1. ZnO in P63mc, No. 186, Hg substituting for Zn at a c-type threading screw dislocation (TSD), b = [0001], line direction [0001], lowest-energy core found, one defect every 10.4 Å along the line: r2SCAN d_NN(Hg) at the dislocation core, q = 0 2.32 angstrom, Loewdin partial charge of the mercury atom at the dislocation core, for overall defect charge 0 1.25 e, distance of the lowest-energy site from the dislocation core centre, charge state 0 1.8 angstrom, excess Voronoi volume, in the undecorated dislocation core, of the lowest-energy site for defect charge 0 7.7 %